PBEsol, with HSE06's band energies predicts that GaZn2AgSe4 (I-4) (carriers: electrons) has an acoustic-mode share of the resistance to electron transport, to the nearest 5 percent of 0.00 % and a DOS effective mass m*d of electrons with HSE06 band energies of 0.13 m₀.
PBEsol, with HSE06's band energies predicts that 3C-SiC (F-43m) has an acoustic-mode share of the resistance to electron transport, to the nearest 5 percent of 50 %, a momentum relaxation time τm of electrons of 400 fs, an electron mobility μe along the most favorable axis, from full electron–phonon matrix elements of 2400 cm² V⁻¹ s⁻¹, a magnitude of the Seebeck coefficient at an electron concentration of 10¹⁸ cm⁻³ in that model of 390 μV K⁻¹, a DOS effective mass m*d of electrons with HSE06 band energies of 0.66 m₀ and a magnitude of the thermoelectric power α for hole doping of 10¹⁸ cm⁻³ within that model of 600 μV K⁻¹.
PBEsol, with HSE06's band energies gives BSe (P-3m1) (carriers: electrons) an acoustic-mode share of the resistance to electron transport, to the nearest 5 percent of 45 % and a DOS effective mass m*d of electrons with HSE06 band energies of 1.51 m₀.
PBEsol, with HSE06's band energies predicts that TaGaZn2N4 (I-4) (carriers: electrons) has an acoustic-mode share of the resistance to electron transport, to the nearest 5 percent of 5 % and a DOS effective mass m*d of electrons with HSE06 band energies of 0.61 m₀.
PBEsol, with HSE06's band energies predicts that SnAl2ZnAs4 (I-42m) (carriers: electrons) has an acoustic-mode share of the resistance to electron transport, to the nearest 5 percent of 5 % and a DOS effective mass m*d of electrons with HSE06 band energies of 0.30 m₀.
PBEsol, with HSE06's band energies gives CuAu-ordered CuAlSe2 (P-4m2) (carriers: electrons) an acoustic-mode share of the resistance to electron transport, to the nearest 5 percent of 5 % and a DOS effective mass m*d of electrons with HSE06 band energies of 0.17 m₀.
PBEsol, with HSE06's band energies predicts that AlSi7C7N (R3m) (carriers: electrons) has an acoustic-mode share of the resistance to electron transport, to the nearest 5 percent of 10 % and a DOS effective mass m*d of electrons with HSE06 band energies of 0.30 m₀.
PBEsol, with HSE06's band energies gives Cd4BeTe5 (I-4) an acoustic-mode share of the resistance to electron transport, to the nearest 5 percent of 0.00 %, a momentum relaxation time τm of electrons of 73 fs, an electron mobility μe along the most favorable axis, from full electron–phonon matrix elements of 1000 cm² V⁻¹ s⁻¹, a magnitude of the Seebeck coefficient at an electron concentration of 10¹⁸ cm⁻³ in that model of 220 μV K⁻¹, a DOS effective mass m*d of electrons with HSE06 band energies of 0.12 m₀ and an in-plane (basal) mobility of electrons in a uniaxial crystal of 990 cm² V⁻¹ s⁻¹.
PBEsol, with HSE06's band energies predicts that GeS2 (I-42d) (carriers: electrons) has an acoustic-mode share of the resistance to electron transport, to the nearest 5 percent of 0.00 % and a DOS effective mass m*d of electrons with HSE06 band energies of 2.18 m₀.
PBEsol, with HSE06's band energies gives ordered Cd0.75Zn0.25Te (I-42m) an acoustic-mode share of the resistance to electron transport, to the nearest 5 percent of 0.00 %, a momentum relaxation time τm of electrons of 95 fs, an electron mobility μe along the most favorable axis, from full electron–phonon matrix elements of 1500 cm² V⁻¹ s⁻¹, a magnitude of the Seebeck coefficient at an electron concentration of 10¹⁸ cm⁻³ in that model of 200 μV K⁻¹, a DOS effective mass m*d of electrons with HSE06 band energies of 0.11 m₀ and a relative contribution of acoustic modes to the resistivity of holes, to the nearest 5% of 5 %.
PBEsol, with HSE06's band energies gives TlRbO2 (R-3m) (carriers: electrons) an acoustic-mode share of the resistance to electron transport, to the nearest 5 percent of 0.00 % and a DOS effective mass m*d of electrons with HSE06 band energies of 0.30 m₀.
PBEsol, with HSE06's band energies predicts that GeSi4O2S4 (I-4m2) (carriers: both) has an acoustic-mode share of the resistance to electron transport, to the nearest 5 percent of 5 %, a DOS effective mass m*d of electrons with HSE06 band energies of 0.80 m₀, a hole mobility along the highest-mobility axis (full matrix elements) of 36 cm² V⁻¹ s⁻¹, a μh ⊥ c (tetragonal, trigonal or hexagonal) of 36 cm² V⁻¹ s⁻¹, a mobility of holes in the c direction for tetragonal, trigonal or hexagonal symmetry of 4 cm² V⁻¹ s⁻¹ and a product of the hole mobility and the 3/2 power of the relative DOS effective mass of 47 cm² V⁻¹ s⁻¹.